DFT results

We ran PBEsol (partly with r2SCAN force constants) + T-matrix on a La atom occupying an In lattice site in ZB InAs (charge state q = 0) (remark: not checked against measurements; from a small supercell, whose images affect the defect strongly; the host's gap nearly or wholly closes in this functional) and found that its lowest resonance frequency in phonon scattering from the phase shifts, including broad resonances is 0.85 THz.